First-principles data

crystal & space group & case & method & remark & defect formation energy [eV] \\
\hline
Ga$_2$Cu$_2$LaMg & C2/m & neutral interstitial He atom, 24-atom cell, μ$_i$ = μ$_i$(pure element) & r2SCAN+SOC & doubtful: it includes the strain energy of another functional's geometry & 1.16 \\
SnPb$_4$SeTe$_4$ & I4mm & neutral Pb vacancy (site 4 of 4), 30-atom cell, μ$_i$ = μ$_i$(pure element) & HSE06 & doubtful: it includes the strain energy of another functional's geometry & 2.13 \\
WZn$_2$MgO$_6$ & R3 & neutral Zn vacancy (6-fold site), 40-atom cell, μ$_i$ = μ$_i$(pure element) & HSE06 & doubtful: it includes the strain energy of another functional's geometry & 6.45 \\
Zr6NbC7 & R-3m & neutral C vacancy (site 4 of 4), 42-atom cell, from the pure elements & r2SCAN & - & 1.16 \\
Ta$_2$ZrC$_3$ & C2/c & neutral Ta-on-Zr antisite defect, 36-atom cell, μ$_i$ = μ$_i$(pure element) & r2SCAN & - & 0.80 \\
Pb$_4$CaS$_5$ & I4/m & neutral Pb vacancy, 30-atom cell, μ$_i$ = μ$_i$(pure element) & r2SCAN & - & 2.83 \\
MgLa5Sc2 & I4mm & neutral Mg interstitial, 32-atom cell, from the pure elements & LDA & doubtful: it includes the strain energy of another functional's geometry & 1.03 \\
Pd$_4$La$_3$ & P2$_1$/m & neutral Pd vacancy (next to 6 La and 3 Pd), 28-atom supercell, La-rich conditions & r2SCAN+rVV10 & - & 0.17 \\